Simulation summary

B1 MgO(100) covered by cubic LaPd$_{3}$(100) | r²SCAN+rVV10 | shortest distance across 2.38 Å | interface dipole 1.53 eV
cubic BaSe(100) on cubic ZnS(100) | r²SCAN+rVV10 with HSE06 band edges | valence offset (film less substrate) -0.204 eV | conduction offset (film less substrate) -0.941 eV
In$_{0.4375}$Ga$_{0.5625}$As$_{0.6875}$P$_{0.3125}$–In$_{x}$Al$_{1-x}$P (x = 0.375) heterointerface on GaAs(001) | HSE06 with spin–orbit coupling | electron barrier from the first layer into the second 0.215 eV | hole barrier from the first layer into the second 0.789 eV | computed first layer's gap 1.14 eV | computed second layer's gap 2.14 eV
Ir on a Si(110) substrate | r2SCAN | interface energy -1.70 J/m²
BaLa on top of HfSiO$_{4}$ | r²SCAN with HSE06 band edges (remark: a learned potential made the glass; doubtful) | hole barrier 5.22 eV
Pna21 MgSiN2(100) on Pna21 ZnGeN2(100) | r²SCAN+rVV10 | work of separation 4.24 J/m² | shortest distance across 1.76 Å | interface dipole -0.849 eV
B1 MgO(100) covered by cubic HfRu(100) | r²SCAN+rVV10 | shortest distance across 2.36 Å | interface dipole 1.34 eV
Re$_{20}$Zn$_{3}$Al$_{7}$ [No. 123], partner: MgO(001), face: (0 0 1) | r²SCAN+rVV10 | work of adhesion to MgO(001) by r2SCAN+rVV10 2.85 J/m² | wetting ratio with MgO(001) by r2SCAN+rVV10 0.56
cubic SrO(100) on hexagonal SrIn$_{2}$P$_{2}$(0001) | r²SCAN+rVV10 with HSE06 band edges | valence offset (film less substrate) -2.83 eV | conduction offset (film less substrate) 0.947 eV
P42/mnm CrO2(101) on P63/mmc WB2(0001) | r²SCAN+rVV10 | work of separation 4.11 J/m² | shortest distance across 1.99 Å | contact potential 1.02 eV
GaN channel with an Al$_{0.8}$La$_{0.2}$O$_{1.5}$ dielectric | r²SCAN with hybrid band edges (remark: a learned potential made the glass; this method failed a lab check: barrier for electrons) | electron barrier 2.34 eV
Fm-3m SrO(100) on R-3m Sr3V2O8(01-12) | r²SCAN+rVV10 with HSE06 band edges | valence offset (film less substrate) 1.82 eV | conduction offset (film less substrate) 1.36 eV
hexagonal NbB$_{2}$(10$\bar{1}$1) covered by rutile-type RuO$_{2}$(110) | r²SCAN+rVV10 | work of separation 2.41 J/m² | shortest distance across 1.45 Å | contact potential 1.07 eV
cubic ZnSe(100) covered by face-centered cubic Pt(100), coincidence cell 2 | r²SCAN+rVV10 | shortest distance across 2.42 Å | interface dipole -0.397 eV
NaCl-type NaI(100) covered by rutile-type IrO$_{2}$(110) | r²SCAN+rVV10 | shortest distance across 2.22 Å | interface dipole 1.85 eV
Fm-3m NaF(100) on I4/mmm Ba2SnO4(001) | r²SCAN+rVV10 with HSE06 band edges | valence offset (film less substrate) -3.44 eV | conduction offset (film less substrate) 0.976 eV
monolayer antimonene on VTe2 | r²SCAN+rVV10 | unrelaxed work of separation 0.234 J/m² | spacing 3.71 Å | work function of the contact 4.83 eV | change of vacuum level on adding the sheet -0.144 eV
cubic LiCl(100) on chalcopyrite CuBS$_{2}$(101) | r²SCAN+rVV10 with HSE06 band edges | valence offset (film less substrate) -3.71 eV | conduction offset (film less substrate) 1.45 eV
cubic Y$_{3}$Al$_{5}$O$_{12}$(110) covered by cubic GaSb(110) | r²SCAN+rVV10 | shortest distance across 1.92 Å
monoclinic Y$_{2}$SiO$_{5}$(10$\bar{1}$) covered by full-Heusler Co$_{2}$FeAl(111) | r²SCAN+rVV10 | shortest distance across 1.83 Å | interface dipole 0.823 eV
Pm-3m BaZrO3(110) on R-3m KErS2(10-14) | r²SCAN+rVV10 | work of separation 0.834 J/m² | shortest distance across 2.14 Å | interface dipole -0.252 eV
tetragonal LaOCl(001) on orthorhombic CsPbBr$_{3}$(010) | r²SCAN+rVV10 with HSE06 band edges | valence offset (film less substrate) -2.03 eV | conduction offset (film less substrate) 1.90 eV
In$_{x}$Ga$_{1-x}$As (x = 0.5)–In$_{x}$Al$_{1-x}$As (x = 0.0625) heterointerface on InP(001) | HSE06 with spin–orbit coupling | electron barrier from the first layer into the second 0.640 eV | hole barrier from the first layer into the second 0.368 eV | computed first layer's gap 0.652 eV | computed second layer's gap 1.66 eV
cubic ZrO$_{2}$(111) covered by α-Li$_{2}$O(111) | r²SCAN+rVV10 | work of separation 0.386 J/m² | shortest distance across 2.30 Å | interface dipole -0.461 eV
trigonal CaI$_{2}$(0001) on orthorhombic HfGeTe$_{4}$(010) | r²SCAN+rVV10 with HSE06 band edges | valence offset (film less substrate) -2.21 eV | conduction offset (film less substrate) 1.41 eV
monoclinic Sc$_{2}$Si$_{2}$O$_{7}$(010) covered by cubic TaN(100) | r²SCAN+rVV10 with HSE06 band edges (remark: this method failed a lab check: a barrier's change between two metals on one substrate) | electron barrier 1.69 eV | hole barrier 4.70 eV
In$_{x}$Ga$_{1-x}$As (x = 0.5625)–In$_{x}$Al$_{1-x}$As (x = 0.125) heterointerface on In$_{0.9375}$Al$_{0.0625}$P(001) | HSE06 with spin–orbit coupling | electron barrier from the first layer into the second 0.713 eV | hole barrier from the first layer into the second 0.399 eV | computed first layer's gap 0.611 eV | computed second layer's gap 1.72 eV
ditantalum silicide [No. 189] | the RPA on formation and cohesion (on r²SCAN's orbitals) | formation energy by the RPA -0.42 eV per atom | cohesive energy by the RPA 7.29 eV per atom; vs expt.: Ta2Si (I4/mcm): formation enthalpy -125.6 kJ/mol (298 K)
α-Ti$_{3}$AlC$_{2}$(0001) covered by hexagonal Mg(0001) | r²SCAN+rVV10 | work of separation 2.98 J/m² | shortest distance across 3.08 Å | contact potential -0.947 eV
Cmcm CaAg(010) on R-3m Cs2O(0001) | r²SCAN+rVV10 with HSE06 band edges (remark: this method failed a lab check: a barrier's change between two metals on one substrate) | electron barrier 1.55 eV | hole barrier 0.718 eV
sodium lanthanum oxide [No. 141] | r2SCAN | formation energy -2.89 eV per atom
cubic AlP(110) covered by tetragonal MnGa(110), coincidence cell 2 | r²SCAN+rVV10 (remark: this method failed a lab check: work of separation) | work of separation 1.51 J/m²